initially clean Al(111) surface with O at a coverage of 3.6 × 10¹⁴ cm⁻², recoil ejection of AlO from the surface, whole AlO group kicked away from the surface along its normal, ligands shared with neighbours included, 6 Al-Al, 1 Al-O and 2 O-Al surface bonds, Al 0.61 Å below the topmost atom, 0.83 nm² slab cell at 0 K, single trajectory, 12.33 eV recoil by r²SCAN molecular dynamics => force pulling the AlO fragment back toward the surface at 7.28 fs 2.77 eV/Å, force pulling the AlO fragment back toward the surface at 14.6 fs 3.23 eV/Å, force pulling the AlO fragment back toward the surface at 22.01 fs 3.49 eV/Å, force pulling the AlO fragment back toward the surface at 31.16 fs 2.99 eV/Å, force pulling the AlO fragment back toward the surface at 40.97 fs 2.28 eV/Å, force pulling the AlO fragment back toward the surface at 51.33 fs 1.98 eV/Å